DFT results

Cd2SeTe in R3m (+3% biaxial strain in the (0001) plane) was studied in bond-order (force field), where its energy relative to the unstrained structure equals 13.70 meV/atom and its average in-plane stress (tensile positive) equals 2.319 GPa.
TaTi5C4Si2 in P-3m1 (+2.25% shear strain between [1-100] and [11-20]) was studied in PET-OMat-S (machine-learned potential), where its energy relative to the unstrained structure equals 2.288 meV/atom and its shearing stress (τ) equals 2.646 GPa.
AlInN₂ in #156 (uniaxial strain ∥ [0001]: +3%, transverse dimensions constant) was studied in DFT (PBE), where its energy relative to the unstrained structure equals 11.18 meV/atom and its longitudinal stress in uniaxial tension (+) or compression (−) equals 9.036 GPa.
Ti₂CN in #59 (+0.8% axial strain in the [010] direction) was studied in PET-OMat-S (machine-learned potential), where its energy relative to the unstrained structure equals 0.917 meV/atom and its longitudinal stress in uniaxial tension (+) or compression (−) equals 3.603 GPa.
Within SevenNet-l3i5 (machine-learned potential), VNbO4 in Pmmm (+1.5% biaxial strain in the (001) plane, other dimensions held) is found to have an energy relative to the unstrained structure of 7.579 meV/atom and an average in-plane stress (tensile positive) of 6.676 GPa.
Within DFT (PBEsol), LiNaS₂ in #156 (under biaxial strain of +1.5% in the (0001) plane, other dimensions fixed) is found to have an energy relative to the unstrained structure of 2.072 meV/atom and an average in-plane stress (tensile positive) of 1.245 GPa.
InSc₃N₄ in #65 (+1% axial strain in the [001] direction) was studied in SevenNet-0 (machine-learned potential), where its energy relative to the unstrained structure equals 0.926 meV/atom and its longitudinal stress in uniaxial tension (+) or compression (−) equals 2.509 GPa.
Within PET-OMat-S (machine-learned potential), Zr₃HfO₈ in #111 (under biaxial strain of -1% in the (110) plane) is found to have an energy relative to the unstrained structure of 1.986 meV/atom and an average in-plane stress (tensile positive) of -2.800 GPa.
Mg₃CTe in #221 (under biaxial strain of +2.4% in the (001) plane) was studied in DFT-LDA, where its energy relative to the unstrained structure equals 8.981 meV/atom and its average in-plane stress (tensile positive) equals 3.421 GPa.
Ga₂CoMn in #139 (uniaxial strain ∥ [001]: -2.25%, transverse dimensions constant) was studied in DFT (PBEsol) (remark: doubtful), where its energy relative to the unstrained structure equals 3.867 meV/atom.
BiSb₇Te₁₂ in #160 (under biaxial strain of +1% in the (0001) plane) was studied in PBE+D3, where its energy relative to the unstrained structure equals 1.444 meV/atom and its average in-plane stress (tensile positive) equals 0.693 GPa.
Within DFT (PBE), Ga₆N₅P in #8 (under biaxial strain of +3% in the (001) plane) is found to have an energy relative to the unstrained structure of 19.08 meV/atom and an average in-plane stress (tensile positive) of 7.543 GPa.
hcp Ru in #194 (under biaxial strain of -1% in the (0001) plane) was studied in PET-OMat-S (machine-learned potential), where its energy relative to the unstrained structure equals 5.540 meV/atom and its average in-plane stress (tensile positive) equals -6.515 GPa.
4H-Ge in #194 (under biaxial strain of +2.25% in the (10-10) plane, other dimensions fixed) was studied in DFT (PBEsol), where its energy relative to the unstrained structure equals 11.89 meV/atom and its average in-plane stress (tensile positive) equals 3.509 GPa.
ZrHf₃O₈ in #1 (strained +1.5% in shear between [010] and [001]) was studied in r2SCAN meta-GGA, where its energy relative to the unstrained structure equals 0.866 meV/atom and its shearing stress (τ) equals 1.521 GPa.
Hf₅S₆Se₄ in #156 (under biaxial strain of -1% in the (0001) plane) was studied in PBE+D3(BJ), where its energy relative to the unstrained structure equals 2.718 meV/atom and its average in-plane stress (tensile positive) equals -1.569 GPa.